Calculated properties

formula & case & method & total net spin on manganese atoms [electrons] & total net spin on oxygen atoms [electrons] & total net spin on titanium atoms [electrons] \\
\hline
rutile (titanium dioxide) & substitutional Mn on the Ti site, charge -1, spin 2, approx. D2h & DD-PBE0 on HSE06 geometries & 3.65 & 0.12 & 0.22 \\